Simulation summary

| compound | space group | case | theory | remark | formation energy E_f [eV] |
|---|---|---|---|---|---|
| HfTaNb4N6 | Pm | neutral Ta-on-Nb antisite (site 1 of 4), 24-atom cell, from the pure elements | r2SCAN | - | 0.06 |
| MoFe3 | P6_3/mmc, no. 194 | V_Mo^{0}, 24-atom cell, Mo-rich growth conditions | r2SCAN | doubtful: it includes the strain energy of another functional's geometry | 0.38 |
| ZrMoN2 | P-6m2 | neutral Zr vacancy, 36-atom cell, from the pure elements | PET-MAD-S 1.6 (machine-learned potential) | - | 1.16 |
| ScInN2 | P-1 | neutral N vacancy (next to 4 In and 2 Sc), 24-atom cell, from the pure elements | LDA | doubtful: it includes the strain energy of another functional's geometry | 2.23 |
| Mg3ZnO4 | Cmmm, no. 65 | Mg_Zn^{0}, -1% biaxial strain in the (001) plane (cubic {110}), 32-atom supercell, referenced to the pure elements | LDA | doubtful: it includes the strain energy of another functional's geometry | -2.68 |
| InGaAlP3 | Cm | neutral Al-on-P antisite (next to 2 Al, 1 Ga and 1 In), 36-atom cell, from the pure elements | PBE | - | 3.52 |
| cubic perovskite KNiF3 | - | V_Ni^{0}, supercell size: 40 atoms, reference: pure elements | r²SCAN+rVV10 | - | 4.67 |
| ZnAl2 | P-3m1, no. 164 | C_i^{0}, 24-atom cell, Zn-rich growth conditions | PET-MAD-S 1.6 (machine-learned potential) | - | 1.47 |